| Compound | Space group | Theory | Remark | Calculated bandgap [eV] |
|---|---|---|---|---|
| RbPu(CO3)2 | C2/c | HSE06 | - | 3.6 |
| triclinic C28H18N6 | P-1, triclinic | HSE06 | - | 0.6 |
| Tb5V2O12 | P-1 | HSE06 | 4f levels left out | 1.7 |
| triclinic C14H9IN4O2 | P-1, triclinic | r2SCAN+rVV10 | - | 1.9 |
| rhombohedral Rb2MnSnI6 | R-3, rhombohedral | r2SCAN+U+rVV10 | - | 2.1 |
| RbKCdBr4 | P21/m | HSE06 | - | 4.4 |
| Na3As | Fm-3m | HSE06 | - | 0.9 |
| tetragonal Rb2Sc2Sb2S | I4/mmm, tetragonal | HSE06 | - | 0.0 |